{"formula": "BeCdSSe", "sg": "R3m, no. 160", "xc": "PET-MAD-S 1.6+D3(BJ) (machine-learned potential)", "G_VRH [GPa]": 29.15, "polycrystalline Young's modulus (Hill) [GPa]": 76.20, "elastic stiffness coefficient c11 [GPa]": 99.91, "elastic stiffness coefficient c12 [GPa]": 40.06, "elastic stiffness coefficient c13 [GPa]": 42.78, "elastic stiffness coefficient c33 [GPa]": 153.3}
{"formula": "La₂MgO₄", "sg": "I4/mmm, no. 139", "case": "+1.6% biaxial strain in the (001) plane", "xc": "GW (G0W0@PBE)", "calculated band-gap energy [eV]": 4.1}
{"formula": "LaYAl2O6", "sg": "Fm-3m", "xc": "HSE06@PBE", "calculated band-gap energy [eV]": 4.9}
{"formula": "InLa₂O₆Sc", "sg": "P2₁/c, no. 14", "case": "+2.4% biaxial strain in the (001) plane", "xc": "vdW-DF-C09", "electron effective mass [m₀]": 0.58}
{"formula": "GeSb₂Se₄", "sg": "R3̄m, no. 166", "xc": "rVV10", "remark": "doubtful", "density of states within about 0.2 eV of the Fermi energy [states/eV per atom]": 0.223}
{"formula": "ordered GaSe₀.₂₅S₀.₇₅", "sg": "Pm, no. 6", "xc": "DFT-PBE", "remark": "doubtful: it includes the strain energy of another functional's geometry", "enthalpy of formation [eV/atom]": -0.6}
{"formula": "Na₂O₆SnW", "sg": "R3̄, no. 148", "case": "+1.5% biaxial strain in the (0001) plane", "xc": "DFT-PBEsol", "strain component in the direction normal to (0001) [%]": -1.090}
{"formula": "Co₂Cu₃", "sg": "R3̄m, no. 166", "case": "+1.5% biaxial strain in the (0001) plane", "xc": "MACE-MPA-0 (machine-learned potential)", "elastic strain energy [meV per atom]": 5.665, "mean in-plane stress (negative in compression) [GPa]": 5.065}